First-principles data

According to RPBE, Sn4AuNi2 (R-3m, no. 166) (remark: not checked against measurements) has a SF, summed over both spins of 23.4 Å⁻², a mean Fermi velocity vF of 7.81 ×10⁵ m/s and a N(EF) of 0.439 states/(eV atom). At the r²SCAN level, RuTiP (P-62m, no. 189) (remark: not checked against measurements; the lattice has imaginary phonons at 295 K in one or more functionals) shows a SF, summed over both spins of 20.6 Å⁻², a mean Fermi velocity vF of 2.16 ×10⁵ m/s and a N(EF) of 1.06 states/(eV atom). At the r2SCAN+SOC level, Au3Hf (Pmmn, no. 59) (with the a axis shorter than b) (remark: not checked against measurements) shows a SF, summed over both spins of 20.4 Å⁻², a mean Fermi velocity vF of 6.38 ×10⁵ m/s and a N(EF) of 0.379 states/(eV atom). At the RPBE level, Cu2LaSi2 (I4/mmm, no. 139) (remark: not checked against measurements) shows a SF, summed over both spins of 18.9 Å⁻², a mean Fermi velocity vF of 7.40 ×10⁵ m/s and a N(EF) of 0.290 states/(eV atom).